First-principles data

Formula & Case & Method & ⁶⁹Ga quadrupolar coupling constant C_Q [MHz] & net unpaired spin inside the atomic Voronoi polyhedron [electrons] \\
\hline
hexagonal GaN & Mn_Ga–S_N pair, charge 0, spin 5/2, about Cs symmetry, nucleus: Ga with 3 N at 1.91 to 1.92 Å and 1 S at 2.23 Å, 3.72 Å from the atom with the most spin, mean of 2 alike & PBEsol on HSE06 geometries & 32.9 & 0.011 \\